Simulation summary

With the study of a defect (r²SCAN+rVV10, against HSE06's band edges), we obtain for interstitial H in Ga4Sb3As (I-42m) a defect formation energy at mid-gap under the most favorable growth conditions of 2.10 eV.
With the study of a defect (r²SCAN, against HSE06's band edges), we obtain for Sb on Si's site in α-quartz SiO2 (P3221) a defect formation energy at mid-gap under the most favorable growth conditions of 2.43 eV.
With the study of a defect (r²SCAN, against HSE06's band edges), we obtain for Cu replacing In in Al3 In1 P4 (P-43m, no. 215) a defect formation energy at mid-gap under the most favorable growth conditions of 1.51 eV.
With the study of a defect (r²SCAN, against HSE06's band edges, with one trapped carrier's self-interaction removed), we obtain for interstitial Li in polar orthorhombic ZrO2 a defect formation energy at mid-gap under the most favorable growth conditions of -0.06 eV and an interstitial formation energy at mid-gap (elemental reference) of -0.66 eV.
Calculations on interstitial Fe in Cd3ZnTe4 (I-42m) with the study of a defect (r²SCAN, against HSE06's band edges) yield a defect formation energy at mid-gap under the most favorable growth conditions of 1.99 eV and an interstitial formation energy at mid-gap (elemental reference) of 1.99 eV.
With the study of a defect (r²SCAN, against HSE06's band edges, with one trapped carrier's self-interaction removed), we obtain for Na replacing Ca in triclinic CaGe2O5 a defect formation energy at mid-gap under the most favorable growth conditions of 0.45 eV.
Calculations on C on N's site in wurtzite GaN (P63mc) with the study of a defect (r²SCAN+rVV10, against HSE06's band edges) yield a defect formation energy at mid-gap under the most favorable growth conditions of 1.91 eV.
With the study of a defect (r²SCAN+rVV10, against HSE06's band edges), we obtain for interstitial H in As2 Cu1 In3 Se2 (P-4m2, no. 115) a defect formation energy at mid-gap under the most favorable growth conditions of 1.22 eV.
With the study of a defect (r²SCAN, against HSE06's band edges), we obtain for interstitial Co in Ga1 In3 O6 (R-3, no. 148) a defect formation energy at mid-gap under the most favorable growth conditions of 0.05 eV and an interstitial formation energy at mid-gap (elemental reference) of 0.05 eV.
With the study of a defect (r²SCAN, against HSE06's band edges), we obtain for interstitial F in CaGeO3 perovskite (Pnma, no. 62) a defect formation energy at mid-gap under the most favorable growth conditions of 3.88 eV and an interstitial formation energy at mid-gap (elemental reference) of 0.46 eV.
Calculations on Cr replacing Cu in Cu2 Hg1 In2 S5 (Cm, no. 8) with the study of a defect (r²SCAN, against HSE06's band edges) yield a defect formation energy at mid-gap under the most favorable growth conditions of 1.40 eV.
Calculations on Pt replacing Bi in Bi4 O11 V2 (P2_1/c, no. 14) with the study of a defect (r²SCAN, against HSE06's band edges) yield a defect formation energy at mid-gap under the most favorable growth conditions of 2.06 eV.
With the study of a defect (r²SCAN, against HSE06's band edges), we obtain for interstitial Zn in Bi2 O2 Te1 (I4/mmm, no. 139) a defect formation energy at mid-gap under the most favorable growth conditions of 2.12 eV and an interstitial formation energy at mid-gap (elemental reference) of 1.00 eV.
Calculations on Cr replacing Al in beta-Al2TiO5 (Cmcm, no. 63) with the study of a defect (r²SCAN, against HSE06's band edges) yield a defect formation energy at mid-gap under the most favorable growth conditions of 0.24 eV and a formation energy of the defect on its preferred site (Fermi level at midgap, most favourable chemical potentials) of 0.24 eV.
With the study of a defect (r²SCAN, against HSE06's band edges), we obtain for interstitial O in Be1 Cu2 Se4 Sn1 (I-4, no. 82) a defect formation energy at mid-gap under the most favorable growth conditions of 3.59 eV and an interstitial formation energy at mid-gap (elemental reference) of -0.86 eV.
With the study of a defect (r²SCAN, against HSE06's band edges), we obtain for Fe on Ga's site in GaAl3N4 (Pm) a defect formation energy at mid-gap under the most favorable growth conditions of 1.41 eV.
With the study of a defect (r²SCAN, against HSE06's band edges), we obtain for interstitial Cd in Al2 Cu2 S3 Te1 (C2, no. 5) a defect formation energy at mid-gap under the most favorable growth conditions of 3.28 eV and an interstitial formation energy at mid-gap (elemental reference) of 2.52 eV.
With the study of a defect (r²SCAN, against HSE06's band edges, with one trapped carrier's self-interaction removed), we obtain for Cu replacing Ga in Al1 Ga3 P4 (I-42m, no. 121) a defect formation energy at mid-gap under the most favorable growth conditions of 1.04 eV.
With the study of a defect (r²SCAN, against HSE06's band edges), we obtain for interstitial Mg in Al1 In1 P2 (P-4m2, no. 115) a defect formation energy at mid-gap under the most favorable growth conditions of 1.86 eV and an interstitial formation energy at mid-gap (elemental reference) of 0.99 eV.
Calculations on Nb replacing W in N2 W1 (P6_422, no. 181) with the study of a defect (r²SCAN, against HSE06's band edges) yield a defect formation energy at mid-gap under the most favorable growth conditions of 1.57 eV.
With the study of a defect (r²SCAN, against HSE06's band edges, with one trapped carrier's self-interaction removed), we obtain for Sc replacing Ti in O8 Sr2 Ti3 (C2/m, no. 12) a defect formation energy at mid-gap under the most favorable growth conditions of 0.52 eV.
With the study of a defect (r²SCAN+rVV10, against HSE06's band edges), we obtain for Na replacing Zn in As1 In1 Se1 Zn1 (R3m, no. 160) a defect formation energy at mid-gap under the most favorable growth conditions of 0.41 eV.
Calculations on interstitial Fe in Ga4SbAs3 (P-43m) with the study of a defect (r²SCAN+rVV10, against HSE06's band edges) yield a defect formation energy at mid-gap under the most favorable growth conditions of 2.18 eV and an interstitial formation energy at mid-gap (elemental reference) of 2.13 eV.
With the study of a defect (r²SCAN, against HSE06's band edges), we obtain for interstitial O in Ag1 Cu1 Ge1 Hg1 Te4 (I-4, no. 82) a defect formation energy at mid-gap under the most favorable growth conditions of 1.63 eV and an interstitial formation energy at mid-gap (elemental reference) of -1.08 eV.